crystal	symmetry	case	method	remark	result
L12 Ni3Fe	Pm-3m	-	DFT (PBE)	-	calculated energy gap 0.00 eV
gallium selenide	-	2D sheet, double layer, 180° relative rotation, Se facing a hollow of the other layer	HSE06@PBE	-	calculated energy gap 2.18 eV
LaCoNiGe2	P4/mmm	SL with (m, n) = (2, 2)	DFT (PBE)	doubtful	density of states N(E) averaged over approximately EF ± 0.4 eV 0.809 states/eV per atom; max. atomic spin moment ms 0.569 μ_B
antimony selenide	-	2D sheet, two monolayers stacked with a 180° twist, selenium above selenium	PBE+D3(BJ)	-	valence band maximum below the vacuum level 5.21 eV
BaAl4	I4/mmm	-	AM05	-	density of states N(E) averaged over approximately EF ± 0.4 eV 0.290 states/eV per atom
SiGeS4	Pccm	1 + 1 superlattice	MACE-MPA-0+D3(BJ) (machine-learned potential)	-	ΔEf -0.56 eV per atom
Ta2SnSiC4	P3m1	1 + 1 superlattice	SCAN	-	density of states N(E) averaged over approximately EF ± 0.4 eV 0.305 states/eV per atom
KLiTe	P4/nmm	-	MACE-MPA-0+D3(BJ) (machine-learned potential)	-	ΔEf -1.12 eV per atom